Calculated properties

Formula	Space group	Method	Result
TaW2ReS8	Cmcm	HSE06+D3	magnetic moment 0.0 μB/atom
Na2BeSe2	P-4m2	DFT (r2SCAN)	theoretical least direct gap 2.57 eV
WNb3 (011)	Pmma, No. 51	DFT (r2SCAN)	work function 3.6 eV
ZnMg2Li6Si3Te12	I-4, No. 82	Meep, on r2SCAN with the gap of HSE06	wire-grid extinction ratio at 248 nm 55.9 dB; wire-grid transmittance at 248 nm 40 %